trigonal ordered AlP0.25As0.25Sb0.5 (P3m1) by DFT-PBEsol => bulk elastic modulus 63 GPa